Simulation summary

[Mn(C$_2$H$_7$NO)(OH)(H$_2$O)$_3$]⁺ dissolved in water, octahedral, sextet, ligand bound by 1 alcohol OH and 1 amine N, protonated at coordinated alcohol O; ligand, in any protonation state: ethanolamine by ωB97M-V/SMD//B3LYP-D4 with no outer waters → Wiberg bond index between Mn and the amine N of the ligand 0.17, Wiberg bond order from Mn to the ligand's alcohol OH 0.12, WBI of the Mn–O(hydroxide) bond 0.33, lowest Mn–OH2 Wiberg bond index 0.12, max Wiberg BO for Mn–aqua bonds 0.13